formula	symmetry	case	observed	method	remark	result
HfTi2Al2	P4/mbm	(1 0 0) slab, 7.4 Å thick film	-	HSE06 hybrid DFT	-	work function 3.95 eV
In3Ga4P6As	Imm2	Si substituting for P (site 3 of 6), 1 in 12	-	DFT (PBEsol)	-	energy of substitution 1.63 eV
PdAuNiSn2	P3m1	-	-	PET-OMat-S (machine-learned potential)	-	volume per atom 18.9 A^3/atom
Mo4S5SeTe2	Pm	neutral S vacancy (site 3 of 5), 24-atom supercell	-	rVV10	doubtful	total spin moment m_s of the cell 0.123 Bohr magnetons; maximum atom-resolved spin moment 0.048 Bohr magnetons
Sn4C2AsSe	Amm2	-	-	DFT (PBEsol)	-	lattice parameter along the a axis 12.93 Å; unit cell dimension b 3.627 Å; c 6.291 Å; density ρ 7.350 g/cm^3; average nearest-neighbor distance 2.545 Å; average distance d_avg from As to the 6 nearest atoms 2.815 Å
NaAlI4 (sodium tetraiodoaluminate)	I-4	Ga substitutional on Al, substitution level 1/8	-	r²SCAN+D3(BJ)	doubtful: it relaxed to a cell whose proportions differ from the given one's by over 8%	theoretical largest gap near E_F 3.481 eV; theoretical ε(lowest unoccupied) − ε(highest occupied) 3.481 eV
Al2Si2O7	P21/c	-	Al2Si2O7 (metakaolinite): formation enthalpy -792.7 kcal/mol (298 K)	DFT (PBEsol)	-	formation energy per atom -2.92 eV atom⁻¹
BaZrAs2O8	P-3	Ge substitutional on As, substitution level 1/6	-	r2SCAN meta-GGA	-	energy of substitution 1.37 eV
Ta4Nb2Mo	Cmmm	-	-	OFR2	-	volume per atom 17.8 A^3/atom
Y4GeBiSe2	P2/m	P substitutional on Bi, substitution level 1/4	-	DFT (PBEsol)	-	electronic density of states near the Fermi level (within about 0.4 eV) 0.271 states/eV per atom
MoPt3Pd3	P63/m	(0001) slab, 6.7 Å thick film	-	vdW-DF-cx	doubtful: it includes the strain energy of another functional's geometry	γ_surf 2.19 J/m2
NbOBr2	P-1	sheet, 2 layers	-	HSE12s	-	theoretical band-gap energy 1.82 eV